Calculated properties

compound; theory; valence band offset of CaZn2As2 with respect to KCuO2 [eV]; conduction band offset of CaZn2As2 with respect to KCuO2 [eV]
KCuO2(010) with a CaZn2As2(10-11) overlayer, fit 2; r²SCAN+rVV10 with HSE06 band edges; 2.45; 0.719